First-principles data

## ScAuNiGa (No. 186)
PET-OMat-S (machine-learned potential) results
remark: without LO-TO splitting
highest phonon wavenumber at q = 0 (without LO–TO splitting): 223 cm^-1

## Sc$_3$Li$_4$ (No. 139)
GGA-PBEsol results
remark: without LO-TO splitting
highest phonon wavenumber at q = 0 (without LO–TO splitting): 370 cm^-1

## SrPd3Au2 (P6/mmm)
GGA-PBEsol results
remark: without LO-TO splitting
highest phonon wavenumber at q = 0 (without LO–TO splitting): 233 cm^-1

## Pb$_3$HgSe$_4$ (No. 123)
PET-OMAD-S (machine-learned potential) results
remark: without LO-TO splitting
highest phonon wavenumber at q = 0 (without LO–TO splitting): 151 cm^-1

## CuNb (No. 221), at the lattice parameters of CuHf
GGA-PBEsol results
remark: without LO-TO splitting
highest phonon wavenumber at q = 0 (without LO–TO splitting): 120 cm^-1

## InGaTi$_5$Sb$_7$ (No. 160)
PET-OMat-S (machine-learned potential) results
remark: without LO-TO splitting
highest phonon wavenumber at q = 0 (without LO–TO splitting): 257 cm^-1

## InTaNi2 (P4/mmm)
HSE results
remark: without LO-TO splitting
highest phonon wavenumber at q = 0 (without LO–TO splitting): 221 cm^-1

## La2Ni3MnGe4 (P-4m2)
GGA-PBEsol results
remark: without LO-TO splitting
highest phonon wavenumber at q = 0 (without LO–TO splitting): 253 cm^-1

## ordered Ge$_{0.5}$Si$_{0.5}$O$_2$ (No. 20)
GGA-PBEsol results
remark: without LO-TO splitting
highest phonon wavenumber at q = 0 (without LO–TO splitting): 1094 cm^-1

## V$_7$Rh (No. 139)
MACE-MPA-0 (machine-learned potential) results
remark: without LO-TO splitting
highest phonon wavenumber at q = 0 (without LO–TO splitting): 265 cm^-1

## RbLiSe (No. 129), uniaxial strain ∥ [100]: +1.2%
rev-vdW-DF2 results
remark: without LO-TO splitting
highest phonon wavenumber at q = 0 (without LO–TO splitting): 365 cm^-1

## Co2SSe (I-42d)
GGA-PBEsol results
remark: without LO-TO splitting
highest phonon wavenumber at q = 0 (without LO–TO splitting): 440 cm^-1

## Ti$_6$Cd$_2$C (No. 225)
MACE-MPA-0 (machine-learned potential) results
remark: without LO-TO splitting
highest phonon wavenumber at q = 0 (without LO–TO splitting): 456 cm^-1

## CaAl$_2$Po$_4$ (No. 97)
PET-MAD-S 1.6 (machine-learned potential) results
remark: without LO-TO splitting
highest phonon wavenumber at q = 0 (without LO–TO splitting): 323 cm^-1

## BaHfPb$_2$O$_6$ (No. 99)
MACE-MPA-0 (machine-learned potential) results
remark: without LO-TO splitting
highest phonon wavenumber at q = 0 (without LO–TO splitting): 681 cm^-1

## FePt6Zn (P4/mmm)
MACE-MPA-0 (machine-learned potential) results
remark: without LO-TO splitting
highest phonon wavenumber at q = 0 (without LO–TO splitting): 192 cm^-1

## MnPbSb$_2$O$_8$ (No. 65)
SevenNet-l3i5 (machine-learned potential) results
remark: without LO-TO splitting
highest phonon wavenumber at q = 0 (without LO–TO splitting): 627 cm^-1

## La$_3$RuPb (No. 221)
PET-OMAD-S (machine-learned potential) results
remark: without LO-TO splitting
highest phonon wavenumber at q = 0 (without LO–TO splitting): 100 cm^-1

## Fe$_3$Au$_8$ (No. 12)
SevenNet-l3i5 (machine-learned potential) results
remark: doubtful: it relaxed to a cell whose proportions differ from the given one's by over 8%; without LO-TO splitting
highest phonon wavenumber at q = 0 (without LO–TO splitting): 195 cm^-1

## Ca$_3$HfSnO$_7$ (No. 107)
MACE-MPA-0 (machine-learned potential) results
remark: without LO-TO splitting
highest phonon wavenumber at q = 0 (without LO–TO splitting): 764 cm^-1

## CoNi$_2$Li (No. 123)
PET-OMat-S (machine-learned potential) results
remark: without LO-TO splitting
highest phonon wavenumber at q = 0 (without LO–TO splitting): 399 cm^-1

## BaLaMnRuO6 (I-4)
MACE-MPA-0 (machine-learned potential) results
remark: without LO-TO splitting
highest phonon wavenumber at q = 0 (without LO–TO splitting): 604 cm^-1

## Ba6Mo2N6O (R-3)
GGA-PBEsol results
remark: without LO-TO splitting
highest phonon wavenumber at q = 0 (without LO–TO splitting): 837 cm^-1

## Co$_4$Pd$_4$PtCu$_4$ (No. 87)
EAM (force field) results
remark: without LO-TO splitting
highest phonon wavenumber at q = 0 (without LO–TO splitting): 243 cm^-1

## C4H12F4O2Se2Sn2 (P-1)
r2SCAN+D3(BJ) results
remark: without LO-TO splitting
highest phonon wavenumber at q = 0 (without LO–TO splitting): 3174 cm^-1

## FeRhPt$_4$ (No. 38)
PET-OMat-S (machine-learned potential) results
remark: without LO-TO splitting
highest phonon wavenumber at q = 0 (without LO–TO splitting): 197 cm^-1

## Ti$_2$MoGe$_2$ (No. 127)
HSEsol results
remark: without LO-TO splitting
highest phonon wavenumber at q = 0 (without LO–TO splitting): 355 cm^-1

## WAsS$_5$ (No. 15)
GGA-PBEsol results
remark: without LO-TO splitting
highest phonon wavenumber at q = 0 (without LO–TO splitting): 451 cm^-1

## Sc$_3$Au$_2$In (No. 123)
PET-OMat-S (machine-learned potential) results
remark: without LO-TO splitting
highest phonon wavenumber at q = 0 (without LO–TO splitting): 222 cm^-1

## PbZn$_2$S$_3$ (No. 156)
MACE-MPA-0 (machine-learned potential) results
remark: without LO-TO splitting
highest phonon wavenumber at q = 0 (without LO–TO splitting): 304 cm^-1

## Ti3VTe6 (R-3)
PET-OMat-S (machine-learned potential) results
remark: without LO-TO splitting
highest phonon wavenumber at q = 0 (without LO–TO splitting): 257 cm^-1

## Cs2TlBr3 (Immm)
PET-OMat-S (machine-learned potential) results
remark: without LO-TO splitting
highest phonon wavenumber at q = 0 (without LO–TO splitting): 82 cm^-1